Compound  Symmetry  System  Theory  Remark  Result
tetragonal Ta-Pd-Zn compound TaPdZn₂  P4/mmm, tetragonal  -  DFT (PBEsol)  -  density of states within about 0.2 eV of the Fermi level 0.412 states/eV per atom; mean Fermi velocity 5.594 10⁵ m/s; shear modulus (Hill average) 52.65 GPa; Young's modulus (Hill average) 143.1 GPa; elastic constant C11 249.4 GPa; elastic constant C12 116.7 GPa
hexagonal vanadium tungsten boride V₂WB₆ (101̄0)  P6/mmm, hexagonal  13.6 Å thin film  r2SCAN meta-GGA  doubtful  density of states within about 0.2 eV of the Fermi level 0.415 states/eV per atom
MnGe  P6/mmm  (10-10) surface, 7.2 Å film  r2SCAN+rVV10  -  density of states within about 0.2 eV of the Fermi level 0.528 states/eV per atom; spin polarisation near the Fermi level -7.99 %; largest spin moment on one atom 3.123 μB
orthorhombic Sr-Pd-Al compound SrPd₂Al  Pmmn, orthorhombic  -  vdW-DF  -  density of states within about 0.2 eV of the Fermi level 0.330 states/eV per atom
orthorhombic rhodium boride Rh₂B (001)  Pnnm, orthorhombic  7.9 Å thin film  HISS+SOC  -  density of states within about 0.2 eV of the Fermi level 0.373 states/eV per atom
tetragonal Zr-Ir-Sn compound ZrIr₄Sn₆ (001)  I4̄2m, tetragonal  14.4 Å thin film  DFT (PBEsol)  -  density of states within about 0.2 eV of the Fermi level 0.481 states/eV per atom
trigonal Ru-Ni compound RuNi (112̄0)  P3m1, trigonal  5.3 Å thin film  DFT (PBEsol)  -  density of states within about 0.2 eV of the Fermi level 1.700 states/eV per atom; spin polarisation near the Fermi level -15.25 %; largest spin moment on one atom 0.620 μB
orthorhombic yttrium nickel germanide YNiGe₃ (100)  Cmmm, orthorhombic  8.1 Å thin film  r2SCAN meta-GGA  -  density of states within about 0.2 eV of the Fermi level 0.467 states/eV per atom
monoclinic W-Mo compound W₄Mo₃ (001)  C2/m, monoclinic  5.2 Å thin film  r2SCAN meta-GGA  -  density of states within about 0.2 eV of the Fermi level 1.145 states/eV per atom
rhombohedral Ag-Sn-Bi compound AgSnBi (112̄0)  R3̄m, rhombohedral  6.7 Å thin film  r2SCAN meta-GGA  doubtful  density of states within about 0.2 eV of the Fermi level 0.294 states/eV per atom
rhombohedral Mg-In-Ga compound Mg₆In₈Ga (0001)  R3̄, rhombohedral  12.2 Å thin film  WC  doubtful  density of states within about 0.2 eV of the Fermi level 0.353 states/eV per atom
hexagonal Ba-Zn-Ga compound BaZnGa (112̄0)  P6₃/mmc, hexagonal  10.9 Å thin film  rev-vdW-DF2  -  density of states within about 0.2 eV of the Fermi level 0.933 states/eV per atom
tetragonal Zr-Rh-Zn compound Zr₅RhZn₄ (110)  P4/mmm, tetragonal  9.4 Å thin film  r2SCAN+SOC  -  density of states within about 0.2 eV of the Fermi level 0.855 states/eV per atom
HfZr2MoC4  C2/m  (010) surface, 6.4 Å film  HSE06 hybrid DFT  -  density of states within about 0.2 eV of the Fermi level 0.245 states/eV per atom
rhombohedral Ba-Pd-Ag-In compound BaPdAg₂In₄ (101̄0)  R3̄m, rhombohedral  6.7 Å thin film  HSE06 hybrid DFT  -  density of states within about 0.2 eV of the Fermi level 0.335 states/eV per atom
tetragonal Sc-Ta-Ga compound ScTaGa (100)  P4/nmm, tetragonal  9.7 Å thin film  DFT (PBEsol)  -  density of states within about 0.2 eV of the Fermi level 0.910 states/eV per atom